According to GGA-PBE, C1 Cl1 Y1 (C2/m, no. 12) has a mean plasma frequency within the layers of 4.47 eV.
At the r2SCAN meta-GGA level, Nb1 Pd1 Rb1 S3 (Cmcm, no. 63) shows a volume of 21.9 Å³ per atom.
At the r2SCAN meta-GGA level, copper trifluoride (R-3c, no. 167) shows a calculated least direct gap of 1.87 eV.
At the r2SCAN+rVV10 level, La2ON (P4/mmm) shows a density of 7.25 g/cm³, a cohesive energy of 6.44 eV/atom and a states at Fermi level of 0.289 per eV per atom.
According to r2SCAN+rVV10, Na1 Nb1 S2 (P6_3/mmc, no. 194) has a mean mass of the heavier carrier of 0.65 mₑ.
According to r2SCAN meta-GGA, B2 Os1 Sc1 (Pnma, no. 62) has a root-mean-square Fermi velocity of 2.37 10⁵ m/s.
At the linear response in PBEsol level, C1 Sc2 Tl1 (P6_3/mmc, no. 194) shows an electron-phonon coupling λ of 0.27.
According to r2SCAN meta-GGA, Fe1 O5 Sr2 Tl1 (P4/mmm, no. 123) has a largest atomic moment of 3.50 μB, a magnetisation of 0.00 T and a lead of parallel spins over the best other order of -13 meV per magnetic atom.
According to r2SCAN+U, averaged at 300 K, Mn2In2O7 (Fd-3m) has a mean hole mass of 4.28 mₑ.
At the r2SCAN meta-GGA level, beta-sodium azide shows a density of 1.84 g/cm³ and an energy above competing phases of -34 meV/atom. Experimentally, it has a density of 1.846 g/cm³ (hexagonal, 293 K).
According to r2SCAN+rVV10, As2 Cu4 Na1 (R-3m, no. 166) has a highest plasma frequency of any direction of 5.12 eV and a difference between the highest and the lowest plasma frequency of 4.35 eV.
According to r2SCAN meta-GGA, ordered As2Te1.5S1.5 (P2_1, no. 4) has a density of 4.44 g/cm³, an energy above competing phases of 16 meV/atom and a cohesive energy of 2.80 eV/atom.
At the r2SCAN meta-GGA level, B2 C4 La1 (Cmmm, no. 65) shows a formation energy of -0.32 eV per atom.
At the HSE06 hybrid DFT level, BaCdSbH (P4/nmm) shows a calculated least direct gap of 0.37 eV.
At the r2SCAN+rVV10, averaged at 300 K level, Tl4SeCl2 (I-42d) shows a mean hole mass of 0.85 mₑ.
At the r2SCAN meta-GGA level, Bi2 Rb1 S4 Tl1 (P2/m, no. 10) shows a formation energy of -0.70 eV per atom.